Computed values

| compound | case | theory | remark | portion of the band attributable to the stated motion [%] |
|---|---|---|---|---|
| β-Si3N4(0001) with 6.0 Si-H and 6.0 NH per nm² | band of the bend of SiH bonded to three N (mixed with the antisymmetric Si-N stretch of NH bonded to two Si; the higher in wavenumber of 2 such; 3 modes per cell), 1.5 nm² per periodic cell | r2SCAN+rVV10 | less sure, as it couples to atoms that were held | 49 |
| Mo(110) with 0.5 ML O in threefold hollows, (2×1) | band of the umbrella of CH3 bonded to N (mixed with the antisymmetric deformation of CH3 bonded to N; 2 modes per cell) at the reacting site after the step SiMe3(NMe2) → SiMe3* + NMe2*, 1.1 nm² per periodic cell | r2SCAN+rVV10 | the product may have lower forms | 60 |